crystal	space group	system	method	remark	result	experiment
CaTi2O4	Cmcm, no. 63	uniaxial [010] strain of -0.8%	GFN1-xTB (tight binding)	-	DOS near EF (about ±0.4 eV) 0.720 states/eV per atom; strain energy 0.345 meV atom⁻¹; uniaxial stress (+ tensile, − compressive) -2.671 GPa	-
LiAg2Al	P4/mmm	P4/mmm order with 33% unlike pairs	PBEsol+D3(BJ)	doubtful	DOS near EF (about ±0.4 eV) 0.286 states/eV per atom	-
NiAg4	C2/m, no. 12	-	r²SCAN	-	DOS near EF (about ±0.4 eV) 0.473 states/eV per atom	-
W3NbS4Te4	P3m1	-	PBE	doubtful	DOS near EF (about ±0.4 eV) 0.259 states/eV per atom	-
Ge11C	Cm	-	PBE	-	DOS near EF (about ±0.4 eV) 0.083 states/eV per atom	-
MnNiSb6	C2/m	-	PBEsol	-	DOS near EF (about ±0.4 eV) 0.452 states/eV per atom; near-EF spin polarization -60.30 %; largest atomic spin magnetic moment 1.256 μ_B	-
Mo6SbSe8	R-3, no. 148	-	PBE	-	DOS near EF (about ±0.4 eV) 0.424 states/eV per atom	-
NaY2Zn8In	Pmm2	-	LDA	-	DOS near EF (about ±0.4 eV) 0.480 states/eV per atom	-
Ti4Pt3NiSi8	Pm, no. 6	uniaxial [001] strain of +2%	r²SCAN	-	DOS near EF (about ±0.4 eV) 0.530 states/eV per atom	-
ordered Ge0.5Si4.5C	Pm, no. 6	uniaxial [100] strain of -1%	PBEsol	-	DOS near EF (about ±0.4 eV) 0.099 states/eV per atom; strain energy 0.674 meV atom⁻¹; uniaxial stress (+ tensile, − compressive) -1.510 GPa	-
ZrPd6Ge3Si3	P-6m2, no. 187	-	PBE	-	DOS near EF (about ±0.4 eV) 0.512 states/eV per atom	-
FeCr2Se4	Fd-3m, no. 227	-	PBEsol	-	DOS near EF (about ±0.4 eV) 0.550 states/eV per atom; near-EF spin polarization 79.23 %; largest atomic spin magnetic moment 2.845 μ_B	FeCr2Se4 (monoclinic, C2/m): ordered moment 3.4 μB (for Fe, neutron diffraction)